aqueous conversion of [Zn(C2H7NO)(H2O)4]²⁺ (octahedral, singlet, ligand bound by 1 alcohol OH and 1 amine N, protonated at coordinated alcohol O) to [Zn(C2H7NO)(H2O)5]²⁺ (octahedral, singlet, ligand bound by 1 amine N, protonated at alcohol O), balanced by liquid water; ligand, in any protonation state: ethanolamine
functional: PBE0-D3(BJ)/SMD//B3LYP-D4 with no outer waters
remark: not checked against measurements
standard Gibbs energy change at 25 °C: 18.5 kJ/mol

aqueous conversion of [Co(C4H4O5)(H2O)3] (octahedral, quartet, ligand bound by 1 alcohol OH and 2 carboxyl O, protonated at coordinated alcohol O) to [Co(C4H4O5)(H2O)4] (octahedral, quartet, ligand bound by 2 carboxyl O, protonated at alcohol O), balanced by liquid water; ligand, in any protonation state: L-malate
functional: PBE0-D3(BJ)/SMD//B3LYP-D4 with no outer waters
remark: not checked against measurements
standard Gibbs energy change at 25 °C: 21.1 kJ/mol

aqueous conversion of [Hf(SO4)(H2O)7]²⁺ (square antiprismatic, singlet, ligand bound by 1 sulfuryl O) to [Hf(SO4)(H2O)6]²⁺ (dodecahedral, singlet, ligand bound by 2 sulfuryl O), balanced by liquid water; ligand, in any protonation state: sulfate
functional: r2SCAN-D4/SMD//B3LYP-D4 with no outer waters
remark: not checked against measurements
standard Gibbs energy change at 25 °C: -9.8 kJ/mol

aqueous conversion of [Ni(C8H4O4)(H2O)5] (octahedral, triplet, ligand bound by 1 carboxyl O) to [Ni(C8H4O4)(H2O)4] (octahedral, triplet, ligand bound by 2 carboxyl O), balanced by liquid water; ligand, in any protonation state: phthalate
functional: ωB97M-V/SMD//B3LYP-D4 with no outer waters
remark: not checked against measurements
standard Gibbs energy change at 25 °C: 3.1 kJ/mol

the aqueous conversion of [TaO(C6H4O2)(OH)2(H2O)]⁻ (distorted octahedral, singlet, ligand bound by 2 phenolic O) to [TaO(C6H4O2)(OH)2]⁻ (square pyramidal, singlet, ligand bound by 2 phenolic O), balanced by liquid water; ligand, in any protonation state: catecholate
functional: PBE0-D3(BJ)/SMD//B3LYP-D4 with no outer waters
remark: not checked against measurements
standard Gibbs energy change at 25 °C: 1.7 kJ/mol

aqueous conversion of [Zr(C2F3O2)(OH)3(H2O)2] (distorted octahedral, singlet, ligand bound by 1 carboxyl O) to [Zr(C2F3O2)(OH)3(H2O)3] (pentagonal bipyramidal, singlet, ligand bound by 1 carboxyl O), balanced by liquid water; ligand, in any protonation state: trifluoroacetate
functional: LC-ωPBE-D3(BJ)/SMD//B3LYP-D4 with no outer waters
remark: not checked against measurements
standard Gibbs energy change at 25 °C: 45.3 kJ/mol

aqueous conversion of [Sb(H3SiO4)(OH)2(H2O)] (seesaw, singlet, ligand bound by 1 O, protonated at O ×3) to [Sb(H3SiO4)(OH)2] (trigonal pyramidal, singlet, ligand bound by 1 O, protonated at O ×3), balanced by liquid water; ligand, in any protonation state: silicate
functional: ωB97M-V/SMD//B3LYP-D4 with no outer waters
remark: not checked against measurements
standard Gibbs energy change at 25 °C: -9.9 kJ/mol

aqueous conversion of [PbCl4(H2O)]²⁻ (roughly square pyramidal, singlet) to [PbCl4]²⁻ (seesaw, singlet), H₂O(l) used to balance the equation
functional: PBE0-D3(BJ)/SMD//B3LYP-D4 with no outer waters
remark: not checked against measurements
standard Gibbs energy change at 25 °C: -25.9 kJ/mol

aqueous conversion of [Co(HPO4)(H2O)5] (octahedral, quartet, ligand bound by 1 phosphoryl O, protonated at phosphoryl O) to [Co(HPO4)(H2O)4] (square pyramidal, quartet, ligand bound by 1 phosphoryl O, protonated at phosphoryl O), balanced by liquid water; ligand, in any protonation state: phosphate
functional: ωB97M-V/SMD//B3LYP-D4 with no outer waters
remark: not checked against measurements; a structure keeps a stray imaginary mode
standard Gibbs energy change at 25 °C: 18.2 kJ/mol

aqueous conversion of [Bi(NH3)4(H2O)4]³⁺ (distorted dodecahedral, singlet) to [Bi(NH3)4(H2O)3]³⁺ (pentagonal bipyramidal, singlet), H₂O(l) used to balance the equation
functional: LC-ωPBE-D3(BJ)/SMD//B3LYP-D4 with no outer waters
remark: not checked against measurements
standard Gibbs energy change at 25 °C: -6.3 kJ/mol

aqueous conversion of [TaCl2(OH)4]⁻ (octahedral, singlet) to [TaOCl2(OH)2(H2O)]⁻ (octahedral, singlet), H₂O(l) used to balance the equation
functional: ωB97M-V/SMD//B3LYP-D4 with 12 explicit outer waters and a learned potential's vibrations
remark: not checked against measurements; unsure by about 10 kJ/mol
standard Gibbs energy change at 25 °C: 14.0 kJ/mol

aqueous conversion of [Cu(C3H6NO3)(H2O)4]⁺ (octahedral, doublet, ligand bound by 1 amine N and 1 carboxyl O, protonated at alcohol O) to [Cu(C3H6NO3)(H2O)2]⁺ (square pyramidal, doublet, ligand bound by 1 alcohol OH, 1 amine N and 1 carboxyl O, protonated at coordinated alcohol O), balanced by liquid water; ligand, in any protonation state: L-serinate
functional: ωB97M-V/SMD//B3LYP-D4 with no outer waters
remark: not checked against measurements
standard Gibbs energy change at 25 °C: 4.0 kJ/mol

the aqueous conversion of [Co(C2H3O2)2(H2O)4] (octahedral, quartet, ligand bound by 2 carboxyl O) to [Co(C2H3O2)2(H2O)2] (octahedral, quartet, ligand bound by 4 carboxyl O), balanced by liquid water; ligand, in any protonation state: acetate
functional: LC-ωPBE-D3(BJ)/SMD//B3LYP-D4 with no outer waters
remark: not checked against measurements
standard Gibbs energy change at 25 °C: -15.5 kJ/mol

aqueous conversion of [ScF2(H2O)4]⁺ (octahedral, singlet) to [ScF2(H2O)6]⁺ (dodecahedral, singlet), H₂O(l) used to balance the equation
functional: r2SCAN-D4/SMD//B3LYP-D4 with no outer waters
remark: not checked against measurements
standard Gibbs energy change at 25 °C: 26.6 kJ/mol

aqueous conversion of [Pb(OH)(H2O)4]⁺ (roughly square pyramidal, singlet) to [Pb(OH)(H2O)]⁺ (bent, singlet), H₂O(l) used to balance the equation
functional: PBE0-D3(BJ)/SMD//B3LYP-D4 with no outer waters
remark: not checked against measurements
standard Gibbs energy change at 25 °C: -3.6 kJ/mol

the aqueous conversion of [Co(C3H2O4)2(H2O)2]²⁻ (octahedral, quartet, ligand bound by 4 carboxyl O) to [Co(C3H2O4)2(H2O)3]²⁻ (octahedral, quartet, ligand bound by 3 carboxyl O), balanced by liquid water; ligand, in any protonation state: malonate
functional: ωB97M-V/SMD//B3LYP-D4 with no outer waters
remark: not checked against measurements
standard Gibbs energy change at 25 °C: 18.3 kJ/mol

aqueous conversion of [Zn(C4H2O4)(H2O)5] (octahedral, singlet, ligand bound by 1 carboxyl O) to [Zn(C4H2O4)(H2O)3] (trigonal bipyramidal, singlet, ligand bound by 2 carboxyl O), balanced by liquid water; ligand, in any protonation state: maleate
functional: LC-ωPBE-D3(BJ)/SMD//B3LYP-D4 with no outer waters
remark: not checked against measurements
standard Gibbs energy change at 25 °C: -14.1 kJ/mol

aqueous conversion of [Al(C6H4NO2)(H2O)4]²⁺ (octahedral, singlet, ligand bound by 1 carboxyl O and 1 ring N) to [Al(C6H5NO2)(OH)(H2O)4]²⁺ (octahedral, singlet, ligand bound by 1 carboxyl O, protonated at ring N), balanced by liquid water; ligand, in any protonation state: picolinate
functional: ωB97M-V/SMD//B3LYP-D4 with 12 explicit outer waters and a learned potential's vibrations
remark: not checked against measurements; unsure by about 10 kJ/mol
standard Gibbs energy change at 25 °C: 22.0 kJ/mol

the aqueous conversion of [MoO2(C6H5O2)2] (distorted octahedral, singlet, ligand bound by 2 phenolic O and 2 phenolic OH, protonated at coordinated phenolic O ×2) to [MoO2(C6H5O2)(C6H6O2)(OH)] (octahedral, singlet, ligand bound by 1 phenolic O and 2 phenolic OH, protonated at coordinated phenolic O ×2 and phenolic O), balanced by liquid water; ligand, in any protonation state: catecholate
functional: LC-ωPBE-D3(BJ)/SMD//B3LYP-D4 with no outer waters
remark: not checked against measurements
standard Gibbs energy change at 25 °C: 17.0 kJ/mol

the aqueous conversion of [Ti(H3SiO4)(OH)3(H2O)2] (distorted octahedral, singlet, ligand bound by 1 O, protonated at O ×3) to [Ti(H3SiO4)(OH)3] (tetrahedral, singlet, ligand bound by 1 O, protonated at O ×3), balanced by liquid water; ligand, in any protonation state: silicate
functional: r2SCAN-D4/SMD//B3LYP-D4 with no outer waters
remark: not checked against measurements
standard Gibbs energy change at 25 °C: 2.1 kJ/mol

the aqueous conversion of [La(NH3)(OH)(H2O)7]²⁺ (tricapped trigonal prismatic, singlet) to [La(NH3)(OH)(H2O)6]²⁺ (square antiprismatic, singlet), balanced by liquid water
functional: ωB97M-V/SMD//B3LYP-D4 with no outer waters
remark: not checked against measurements
standard Gibbs energy change at 25 °C: -10.4 kJ/mol

the aqueous conversion of [Cu(C3H6NO2)(H2O)] (T-shaped, singlet, ligand bound by 1 amine N and 1 carboxyl O) to [Cu(C3H6NO2)(H2O)3] (tetrahedral, singlet, ligand bound by 1 amine N), balanced by liquid water; ligand, in any protonation state: β-alaninate
functional: PBE0-D3(BJ)/SMD//B3LYP-D4 with no outer waters
remark: not checked against measurements
standard Gibbs energy change at 25 °C: 18.5 kJ/mol

aqueous conversion of [Sn(HPO4)(H2O)3] (distorted seesaw, singlet, ligand bound by 1 phosphoryl O, protonated at phosphoryl O) to [Sn(HPO4)(H2O)2] (trigonal pyramidal, singlet, ligand bound by 1 phosphoryl O, protonated at phosphoryl O), balanced by liquid water; ligand, in any protonation state: phosphate
functional: ωB97M-V/SMD//B3LYP-D4 with no outer waters
remark: not checked against measurements
standard Gibbs energy change at 25 °C: 6.6 kJ/mol

aqueous conversion of [Hf(H3SiO4)(OH)3(H2O)2] (octahedral, singlet, ligand bound by 1 O, protonated at O ×3) to [Hf(H3SiO4)(OH)3(H2O)3] (capped octahedral, singlet, ligand bound by 1 O, protonated at O ×3), balanced by liquid water; ligand, in any protonation state: silicate
functional: ωB97M-V/SMD//B3LYP-D4 with 12 explicit outer waters and a learned potential's vibrations
remark: not checked against measurements; unsure by about 10 kJ/mol
standard Gibbs energy change at 25 °C: 16.0 kJ/mol

aqueous conversion of [Pb(C2H3N3)(H2O)5]²⁺ (distorted pentagonal pyramidal, singlet, ligand bound by 1 ring N, protonated at ring N) to [Pb(C2H3N3)(H2O)3]²⁺ (seesaw, singlet, ligand bound by 1 ring N, protonated at ring N), balanced by liquid water; ligand, in any protonation state: 1,2,4-triazole
functional: ωB97M-V/SMD//B3LYP-D4 with no outer waters
remark: not checked against measurements
standard Gibbs energy change at 25 °C: -6.7 kJ/mol

the aqueous conversion of [Ni(NO3)2(H2O)4] (octahedral, triplet, ligand bound by 2 O) to [Ni(NO3)2(H2O)2] (octahedral, triplet, ligand bound by 4 O), balanced by liquid water; ligand, in any protonation state: nitrate
functional: LC-ωPBE-D3(BJ)/SMD//B3LYP-D4 with no outer waters
remark: not checked against measurements
standard Gibbs energy change at 25 °C: 6.6 kJ/mol

the aqueous conversion of [Cd(H2PO4)(H2O)5]⁺ (octahedral, singlet, ligand bound by 1 phosphoryl O, protonated at phosphoryl O ×2) to [Cd(H2PO4)(H2O)6]⁺ (pentagonal bipyramidal, singlet, ligand bound by 1 phosphoryl O, protonated at phosphoryl O ×2), balanced by liquid water; ligand, in any protonation state: phosphate
functional: LC-ωPBE-D3(BJ)/SMD//B3LYP-D4 with no outer waters
remark: not checked against measurements
standard Gibbs energy change at 25 °C: 22.0 kJ/mol

aqueous conversion of [Ge(C2H4NO2)(OH)3(H2O)] (distorted octahedral, singlet, ligand bound by 1 amine N and 1 carboxyl O) to [Ge(C2H5NO2)(OH)4] (trigonal bipyramidal, singlet, ligand bound by 1 carboxyl O, protonated at amine N), balanced by liquid water; ligand, in any protonation state: glycinate
functional: r2SCAN-D4/SMD//B3LYP-D4 with no outer waters
remark: not checked against measurements
standard Gibbs energy change at 25 °C: 1.0 kJ/mol

the aqueous conversion of [Cd(C2H8N2)(H2O)4]²⁺ (octahedral, singlet, ligand bound by 2 amine N) to [Cd(C2H8N2)(H2O)2]²⁺ (tetrahedral, singlet, ligand bound by 2 amine N), balanced by liquid water; ligand, in any protonation state: ethylenediamine
functional: r2SCAN-D4/SMD//B3LYP-D4 with no outer waters
remark: not checked against measurements
standard Gibbs energy change at 25 °C: 26.8 kJ/mol

aqueous conversion of [Ta(O2)(OH)4(H2O)]⁻ (distorted pentagonal bipyramidal, singlet, ligand bound by 2 O) to [Ta(O2)(OH)4]⁻ (trigonal prismatic, singlet, ligand bound by 2 O), balanced by liquid water; ligand, in any protonation state: peroxide
functional: LC-ωPBE-D3(BJ)/SMD//B3LYP-D4 with no outer waters
remark: not checked against measurements
standard Gibbs energy change at 25 °C: -6.0 kJ/mol

the aqueous conversion of [Mg(NH2OH)(H2O)5]²⁺ (octahedral, singlet, ligand bound by 1 O on N, protonated at amine N) to [Mg(NH2OH)(H2O)4]²⁺ (trigonal bipyramidal, singlet, ligand bound by 1 O on N, protonated at amine N), balanced by liquid water; ligand, in any protonation state: hydroxylamine
functional: LC-ωPBE-D3(BJ)/SMD//B3LYP-D4 with no outer waters
remark: not checked against measurements
standard Gibbs energy change at 25 °C: 11.3 kJ/mol

aqueous conversion of [In(C3H2O4)2(H2O)2]⁻ (octahedral, singlet, ligand bound by 4 carboxyl O) to [In(C3H2O4)2(H2O)3]⁻ (octahedral, singlet, ligand bound by 3 carboxyl O), balanced by liquid water; ligand, in any protonation state: malonate
functional: LC-ωPBE-D3(BJ)/SMD//B3LYP-D4 with no outer waters
remark: not checked against measurements; a structure keeps a stray imaginary mode
standard Gibbs energy change at 25 °C: 27.5 kJ/mol